DFT results

We ran rev-vdW-DF2 on the MoBr4* + Al* → MoBr3* + AlBr* step on the (110) surface of Mo (remark: close to its periodic image, so may depend on the cell's size; a reactant or product has no intact minimum; further bonds break past the saddle) and found that its d(Mo–Br) at the transition state for the bond being cleaved is 2.90 Å, its forming Br-Al bond distance at the TS is 2.80 Å, its ν‡ (magnitude of the imaginary frequency, fixed slab) is 42 cm^-1, its net Bader charge of the adsorbate at the transition state is -1.22 e and its ΔE_ZPE‡ for the forward reaction is -0.01 eV.
When the reaction MoBr* → Mo* + Br* on Si-terminated tetragonal MoSi2(112) precovered with 12.1 O per nm² (1.24 nm² cell) is calculated with rev-vdW-DF2 (remark: the layer has a lower arrangement that the search missed; the surface itself rearranges; the layer rearranges into a higher form than its reference, and a lower one may exist; may include a further rebuilding of the surface), the d(Mo–Br) at the transition state for the bond being cleaved is 2.63 Å, the ν‡ (magnitude of the imaginary frequency, fixed slab) is 33 cm^-1, the net Bader charge of the adsorbate at the transition state is 0.44 e and the ΔE_ZPE‡ for the forward reaction is -0.01 eV.